Calculated properties

r2SCAN gives MgCu₆S₆ (R3̄m) an EFG tensor eigenvalue V_zz for Mg of 0.22 ×10²¹ V/m², a η_Q(Mg) of 0.09, a magnitude of e²qQ/h at the Mg site of 1.08 MHz and a highest pure quadrupole resonance frequency of magnesium of 0.322 MHz.

r2SCAN gives InAgAu₂ (I4/mmm) a ratio of absorption cross-section to particle volume for a small sphere suspended in water at wavelengths of 400 to 700 nm of 20 μm²/μm³ and a ratio of absorption cross-section to particle volume for a small sphere suspended in water at wavelengths of 700 to 1350 nm of 2.4 μm²/μm³.

r2SCAN predicts that ZnZr₄C₂S (P6̄m2) has a real part of the relative permittivity at 633 nm of 0.76 and an Im(ε) at 633 nm of 12.

r2SCAN gives Ca2RhPtZn (Imm2) a theoretical SOC-corrected band gap of 0.00 eV.

r2SCAN shifted to the HSE06 gap predicts that NbSr₂N₃ (C2/c) has a refractive index at 589 nm for light polarized almost perpendicular to the bc plane of 2.54, an index of refraction for b-polarized light (589 nm) of 2.59 and a n(589 nm) at 4° from c of 2.86.

r2SCAN+rVV10 gives C₁₂H₂₄Si₃ (Fdd2) a c-axis hole effective mass of 8.0 m_0, a hole effective mass along the b axis of 8.9 m_0 and a hole effective mass along the a axis of 16 m_0.

r2SCAN predicts that K3U2HfS6 (C2/m) has a density of electronic states at ε_F of 0.35 per eV per atom.

r2SCAN gives Tl₃Cs₂F₅ (C2/m) an effective mass of electrons along the crystallographic b axis of 0.33 m_0, a m_e* (2° from c*) of 0.90 m_0 and an electron m* at 2° relative to the a axis of 1.3 m_0.

r2SCAN gives Mo₅VCu₆AgO₂₄ (P1) a valence band effective density of states N_v at 300 K of 1e+21 per cm³, a ΔE to next VB (same spin) of 0.37 eV and an absolute VBM↑–VBM↓ separation of 0.01 eV.

r2SCAN predicts that WNi9Sb2 (P4/mmm) has a formation energy of -0.04 eV/atom.

Experiment gives CuBiOSe (P4/nmm) a band gap of 0.8 eV (ZrCuSiAs type). HSE06 gives CuBiOSe (P4/nmm) a theoretical E_g (direct) of 1.24 eV, a theoretical SOC-corrected band gap of 0.72 eV and a theoretical spin-orbit-corrected direct band-gap energy of 0.72 eV.

r2SCAN gives Cr₂MnSe₃S (Cm) an EFG tensor eigenvalue V_zz for Mn of -1.97 ×10²¹ V/m², a η_Q(Mn) of 0.69, a magnitude of e²qQ/h at the Mn site of 15.7 MHz, a highest pure quadrupole resonance frequency of manganese of 4.39 MHz, an EFG tensor eigenvalue V_zz for S of 1.51 ×10²¹ V/m² and a η_Q(S) of 0.82.

r2SCAN gives FeY₃C₄ (Immm) an EFG tensor eigenvalue V_zz for Fe of -4.81 ×10²¹ V/m², a η_Q(Fe) of 0.94, an EFG tensor eigenvalue V_zz for C of -1.50 ×10²¹ V/m² and a η_Q(C) of 0.84.

r2SCAN+rVV10 predicts that Au₂CaGeS₄ (I222) has a V/N of 23.0 Å³ per atom.

r2SCAN predicts that NiGaGe (F-43m) has a density of electronic states at ε_F of 0.33 per eV per atom.

r2SCAN+rVV10 gives CuScTe2 (C2/m) an average Cu Bader charge of 0.21 e, an average Sc Bader charge of 1.66 e and an average Te Bader charge of -0.93 e.